With PBEsol on HSE06 geometries, we obtain for Ir(Al) in corundum (Al₂O₃) (q = +3, S = 3/2, approximately C3 symmetry) a summed spin population Σρ(Al) of 0.06 electrons, a summed spin population Σρ(Ir) of 1.34 electrons and a summed spin population Σρ(O) of 1.60 electrons.